DFT results

We ran r²SCAN on the B_Ge defect in α-quartz germanium dioxide (charge -1) (remark: such values missed their lab check) and found that its mean O 1s BE shift vs. defect-free bulk in the initial-state approximation (2 atoms 1.5 Å from the defect centre, lower-valued of 2 groups at this distance) is -1.65 eV, its initial-state ΔE_B(O 1s) w.r.t. perfect crystal (avg. of 2 atoms at r = 1.5 Å from defect center, higher-valued of 2 site types at this r) is -1.59 eV, its Ge 2p binding-energy shift from the defect-free crystal in the initial-state approximation (average of 4 atoms 2.9 Å from the defect center) is -0.83 eV, its O 1s binding-energy shift from the defect-free crystal in the initial-state approximation (average of 2 atoms 3.3 Å from the defect center) is -0.73 eV, its initial-state O 1s BE shift vs. pristine bulk (one atom, 3.4 Å from defect center) is -0.64 eV and its initial-state O 1s BE shift vs. pristine bulk (one atom, 3.5 Å from defect center) is -0.63 eV.
When the Co(CH2CHCH)_ads → Co_ads + CH2CHCH_ads step on the Al/Co-terminated CoAl(110) surface is calculated with rev-vdW-DF2 (remark: the program warned about an electronic state), the Co–C distance in the transition state, breaking bond is 2.50 Å, the rigid-slab imaginary frequency at the first-order saddle point, given as a positive number is 61 cm^-1, the Bader charge on the adsorbate in the transition state (net) is -1.27 e and the change in forward activation energy on including zero-point energy is 0.01 eV.
When loss of a neutral Lu atom on electron ionization of gaseous Lu(OH) to leave OH⁺ and 2 free electrons is calculated with r2SCAN-D4//ωB97X-D3(BJ) (remark: not checked against measurements; an atom's spin-orbit lowering may be too small), the thermochemical reaction threshold ΔE(0 K) is 18.81 eV.
We ran PBE0-D3(BJ)//ωB97X-D3(BJ) on the gas-phase dissociative electron attachment e⁻ + BH2(OiPr) → BH(OiPr)⁻ + H (remark: not checked against measurements) and found that its thermochemical reaction threshold ΔE(0 K) is 4.26 eV.
When a C atom (in CH5AlN; bonded to 3 H and Al) of the adsorbed product of the step N-AlMe2* + NH3 → N-AlMe(NH2)* + CH4 (earlier: AlMe3 monomer binds at N-H and loses Me as CH4) on (NH2 + H)/AlN(10-10) (one Al-NH2 bond per top Al, one N-H bond per top N) (coverage 1.08 per nm²) is calculated with HSE06 ΔSCF on r2SCAN+rVV10 geometries (remark: not checked against measurements; the product may have lower forms), the C 1s binding energy shift relative to C bonded to 3 H and Al in gas-phase trimethylaluminum is -1.59 eV.
When the reaction N-H* + Hf(MeCp)2Me(OMe) → N-Hf(MeCp)2Me* + MeOH (Hf(MeCp)2Me(OMe) = methoxo(methyl)bis(methylcyclopentadienyl)hafnium) at a full inhibitor layer of acetic acid (bound by AcOH + NH2* → C2H3O2* + NH3; 4.3 per nm²), less one molecule per cell, on amorphous Si3N4, surface groups: 4.3 NH2/nm² + 4.3 NH/nm² (1.16 nm² cell) is calculated with ωB97M-V//r2SCAN+rVV10 (remark: not checked against measurements; a spectator ligand has slipped on or left its metal; its edge-sharing tetrahedra may be unusually reactive; one patch of a glass that a learned potential made; the slab has a lower form), the ΔE_TS (vs. separated reactants) is 1.30 eV, the activation energy E_a referenced to the adsorbed state is 2.51 eV, the transition-state energy difference between the inhibited and uninhibited surfaces (inhibited − uninhibited, each at its best site) is 1.47 eV, the reaction energy from the separated reactants to the adsorbed products is 0.83 eV and the net reaction energy with reactants and products at infinite separation is 1.39 eV.
When the aqueous reaction CH3C(O)OOH + GeH2F(SiH3) → CH3COOH + GeHF(OH)(SiH3) (undissociated molecules at 1 mol/L in pure water, no explicit solvent) is calculated with ωB97M-V/SMD//B3LYP-D4 (remark: checked against only a few measurements), the change in Gibbs energy on reaction at 25 °C is -381.0 kJ mol⁻¹ and the ΔE_rxn (electronic) is -387.5 kJ mol⁻¹.
We ran PBEsol (partly with r2SCAN force constants) + T-matrix and Boltzmann transport on the H_i defect in wurtzite beryllium oxide (charge -1, no free-carrier scattering, averaged over directions) (remark: the same calculation in r2SCAN missed its lab check on dopants that give free carriers; the defect's scattering is probably a little low) and found that its lattice thermal conductivity (LTC) with 1 × 10^17 defects/cm^3 at room temperature is 371 W/m-K, its k_L (300 K, defect conc. 1e18 cm⁻³) is 367 W/m-K, its lattice thermal conductivity at room temperature for a defect concentration of 1 × 10¹⁹ cm⁻³ is 335 W/m-K, its κ_L at room temperature with 1 × 10²⁰ defects/cm³ is 209 W/m-K and its lattice thermal conductivity (LTC) with 1 × 10^21 defects/cm^3 at room temperature is 86.5 W/m-K.
When the reaction cyclo[C(CH2CH2)CHCHCHCHCH]* + O* → cyclo[C(CHCH2)CHCHCHCHCH]* + OH* on Ru(10-15) is calculated with RPBE//rev-vdW-DF2 (remark: a lower path, on which other bonds change too, may exist), the transition-state energy relative to the separately adsorbed reactants is 2.13 eV.
When interstitial H in amorphous In-Ga oxide (In:Ga = 3:1) (Fermi level at the conduction band minimum, against ½H2) is calculated with HSE06 (relaxed in HSE06) (remark: a learned potential made the glass; not checked against measurements), the inter-sample standard deviation of the defect formation energy at its most stable site, charge +1 is 0.16 eV and the standard deviation across samples of the formation energy at the most stable site in charge state -1 (hydride only for charge -1) is 0.17 eV.
We ran r²SCAN on a Zn atom (neighbours O at 1.88, 1.91, 2.04 and 2.12 Å; nearest metal Zn at 2.80 Å; 2.62 Å from the defect) at an O vacancy (charge +1; the missing O was bonded to 1 Ga and 2 Zn; nearest metals Ga at 1.6 Å, Zn at 1.7 Å, Zn at 2.6 Å, Ga at 3.0 Å and Zn at 3.7 Å) in amorphous 1:3:6 indium-gallium-zinc oxide (remark: a learned potential made the glass; this form is never the stable one in HSE06) and found that its s-projected atomic spin population (PAW sphere) is -0.001 electrons, its p-orbital spin population in the atom's PAW sphere is -0.001 electrons and its net spin of d character in the atom's projector augmented-wave sphere is 0.001 electrons.
We ran HSE06 on the Cr_Hf defect in m-hafnium oxide (in its lowest form at each charge) (remark: the supercell may bias an open shell's anisotropy; not checked against measurements) and found that its ε(-1/-2) − E_VBM at ΔV/V = -1.5% (hydrostatic) is 4.674 eV, its ε(-1/-2) − E_VBM at ΔV/V = +1.5% (hydrostatic) is 4.421 eV, its (-1/-2) charge transition level above the VBM at -2% biaxial strain in the (001) plane is 5.061 eV, its (-1/-2) charge transition level above the VBM at +2% biaxial strain in the (001) plane is 4.117 eV, its defect level E(-1/-2) − E_v, uniaxially stressed along [100] to -1% strain is 4.608 eV and its defect level E(-1/-2) − E_v, uniaxially stressed along [100] to +1% strain is 4.483 eV.
When an O atom (bonded to 1 In, 1 Ga and 2 Zn; 3.51 Å from the defect) at an O vacancy (charge +2; the missing O was bonded to 2 In and 1 Zn; nearest metals In at 2.1 Å, In at 2.4 Å, Zn at 2.7 Å, Ga at 3.1 Å and Zn at 3.4 Å) in amorphous In-Ga-Zn oxide (In:Ga:Zn = 2:1:2) is calculated with HSE06 on r2SCAN geometries (remark: such values missed their lab check; a learned potential made the glass), the C_Q (e²qQ/h) of ¹⁷O is -1.52 MHz.
When the (C_Al–V_O) defect complex in alpha-alumina (R-3c) (charge +3, C1 symmetry, local vibrational mode: the 3rd highest of 3, mostly of atoms other than the defect's C) is calculated with HSE06 at r2SCAN's lattice (remark: its lab check passed, but had no case like this), the harmonic frequency ω is 1113 cm^-1.
When the MoOF4/Mo(110) adsorption system is calculated with RPBE//rev-vdW-DF2 (remark: the same calculation in rev-vdW-DF2 missed its lab check), the chemisorption or physisorption energy (negative if bound) is -2.01 eV and the reaction energy to form it from solid molybdenum and gaseous HF, H2O and H2 is -3.27 eV.
We ran DD-r2SCAN on As on N's site next to a vacancy of Ga in wurtzite GaN (P63mc) (in its lowest form at each charge) (remark: not checked against measurements) and found that its Ω_rel for q = -2 with E_F at the valence-band maximum is 9.5 Å^3, its relaxation volume for q = -2, E_F at the CBM is -2.5 Å^3, its ∂E^f/∂ε_biax, (001) plane, tensile ε > 0, q = -2, E_F = VBM is -74 meV/%, its strain derivative of the defect formation energy for uniaxial stress along [100] (tensile strain positive), charge state -2, E_F at the VBM, minimum over defect orientations is -87 meV/% and its strain coefficient of the formation energy (tension positive) for uniaxial loading along [100] with free lateral relaxation, most positive over orientations, charge -2, Fermi level at E_V is 6 meV/%.
We ran CCSD(T)//ωB97X-D3(BJ) on gaseous MoF3(NH2) (name: amidotrifluoromolybdenum) (remark: not checked against measurements) and found that its ionization energy without geometry relaxation is 8.64 eV, its adiabatic ionization energy is 8.13 eV, its adiabatic electron affinity (AEA) is 1.67 eV and its anion VDE is 2.59 eV.
When RuAl (CsCl prototype), Σ3 (112)[1-10] symmetric tilt grain boundary, Mg on Ru site (substituting on the most compressed Ru site, one solute atom per 0.87 nm²) is calculated with r²SCAN (remark: not checked against measurements; the host has moments that may be an artifact), the solute binding energy relative to a substitutional site in bulk RuAl, negative if bound is 0.24 eV.
We ran PBEsol + Boltzmann transport with a constant mean free path on Ba3Al2Ge2 (Immm) (r2SCAN structure, axes a < b < c) (remark: not checked against measurements) and found that its relative resistivity change in a transverse magnetic field (orbital effect, averaged over three axes, B times mean free path of 100 T nm) is 1.4 %, its relative resistivity change in a transverse magnetic field (orbital effect, averaged over three axes, B times mean free path of 1000 T nm) is 48 %, its longitudinal orbital MR (three-axis average, field × mean free path = 100 T nm) is 0.47 % and its longitudinal orbital MR (three-axis average, field × mean free path = 1000 T nm) is 6.0 %.
We ran DD-PBE0 on an interstitially incorporated O2 molecule in amorphous InGaZnO4 prepared by melt quenching at 270 K/ps (at a site beside a void where it rests at charge 0 as a triplet O2 molecule, with O bonded to no metal, and O bonded to no metal, Fermi level at the conduction band minimum, against O2 gas) (remark: a learned potential made the glass; not checked against measurements, and a related check on crystals missed; without dispersion; one site in one model) and found that its defect formation energy E^f[X^q] for q = 0 is 0.94 eV, its defect formation energy E^f[X^q] for q = -1 is -0.48 eV and its defect formation energy E^f[X^q] for q = -2 is -1.16 eV.
When the Zr_i defect in baddeleyite (zirconia) (charge -1, spin 1/2, about C1 symmetry, nucleus: O with 4 Zr at 2.14 to 2.26 Å, 2.15 Å from the atom with the most spin) is calculated with r2SCAN on HSE06 geometries, the Voronoi spin population of the atom is 0.016 electrons.
When the Mn_Mg defect in B1 magnesium oxide (in its lowest form at each charge) is calculated with r²SCAN (remark: the supercell may bias an open shell's anisotropy; not checked against measurements), the ∂E^f/∂ε_biax, (001) plane, tensile ε > 0, q = +2, E_F = VBM is -10 meV/% and the dE_f/dε (uniaxial stress ∥ [110], tensile ε > 0, q = +2, E_F = E_VBM) is -5 meV/%.
We ran r²SCAN on vacancy-assisted Si migration in titanium nitride (TiN) (Fm-3m) (on Ti's site, paired with a vacancy of Ti) (remark: this method missed its lab check) and found that its E_a for diffusion at constant c_v is 3.32 eV.
When an adlayer of CH3O on Si-terminated TaSi2(10-12) (1.53 nm² cell) is calculated with rev-vdW-DF2 (remark: not checked against measurements; the surface itself rearranges; may be far too high, as forms that rebuild the surface were set aside), the integral formation energy per adsorbate at 11.8 nm⁻² coverage, vs. CH4(g), H2O(g) and H2(g) is 0.49 eV, the integral formation energy per adsorbate at 13.1 nm⁻² coverage, vs. CH4(g), H2O(g) and H2(g) is 0.71 eV and the integral formation energy per adsorbate at 13.8 nm⁻² coverage, vs. CH4(g), H2O(g) and H2(g) is 0.99 eV.